Computed values

| Crystal | Case | Functional | Remark | Result |
|---|---|---|---|---|
| vacuum-separated Hf₀.₅Zr₀.₅O₂ (110) slab containing 4 cation planes and constructed from the tetragonal structure (space group P42/nmc) | indexed with a = 3.6 Å, b = 3.6 Å, c = 5.2 Å, alternating Hf/Zr layers, coverage of 2 H₂O per 26 Å² surface cell on each side | r2SCAN on r2SCAN+rVV10 geometries | the same calculation in r2SCAN+rVV10 missed its lab check; the bare film was held to its symmetry | adsorption energy per H₂O relative to the bare film (negative if favorable) -1.968 eV |
| vacuum-separated HfO₂ (110) slab containing 6 cation planes and constructed from the tetragonal structure (space group P42/nmc) | each surface loses 1 O per 26 Å² cell and gains 2 F per O lost, hkl referred to a 3.6 × 3.6 × 5.2 Å cell | PBEsol on r2SCAN+rVV10 geometries | not checked against measurements; it may have no barrier to the lower form; the bare film was held to its symmetry; only metastable | E(products) − E(reactants) per O replaced by 2 F when the clean slab reacts with HF and liberates H₂O -2.498 eV |
| c-ZrO₂ (111) slab in vacuum (Fm-3m, 5 cation layers) | adsorbate density 4 H₂O/45 Å² on each face | PBEsol on r2SCAN+rVV10 geometries | the same calculation in r2SCAN+rVV10 missed its lab check; the film left that phase as it relaxed, and what it became depends on the search; the bare film was held to its symmetry | adsorption energy per H₂O relative to the bare film (negative if favorable) -1.115 eV |
| unsupported (0001) nanosheet of 3 cation layers taken from the wurtzite polymorph of AlN (P6_3mc) | 2×2 supercell, 3 F⁻ adsorbed on the positive surface and as many H⁺ on the negative surface per 33 Å² cell | PBEsol on r2SCAN+rVV10 geometries | not checked against measurements; rough, as the bare film leaves this phase | total-energy change per pair of compensating surface charges, relative to the bare film, with HF consumed (negative if favored) -2.629 eV |